Simulation summary

r2SCAN ΔSCF on HSE06 geometries run on Al2O3 on 4H-SiC(0001), Al atom (bonded to 3 O at 1.80 to 1.88 Å and 1 C at 1.99 Å; 3.1 Å from the defect's centre; 0.9 Å into the amorphous Al2O3 from the interface at the C face (000-1) of 4H-SiC) at a C dangling bond (backed by three Si) (charge 0; spin moment 1 μB; 1.1 Å into the 4H-SiC from the interface at the C face (000-1) of 4H-SiC) in a stack (remark: atoms' shifts narrowly missed their lab check; one small model of the interface; the mean of any spin-split line; the frozen core made Al's shifts 12% off in test molecules) finished: core-level Al 2p binding-energy shift (relative to the same atom without the defect) = -0.06 eV
LAK on r2SCAN geometries run on amorphous In-Ga-Zn-O (In:Ga:Zn = 1:3:6), O atom (bonded to 1 Ga and 3 Zn; 2.99 Å from the defect) at an O vacancy (charge 0; the missing O was bonded to 1 Ga and 3 Zn; nearest metals Ga at 1.6 Å, Zn at 1.6 Å, Zn at 1.9 Å, Zn at 2.5 Å and Zn at 3.3 Å) (remark: such values missed their lab check; a learned potential made the glass) finished: quadrupole coupling C_Q of ¹⁷O = 3.54 MHz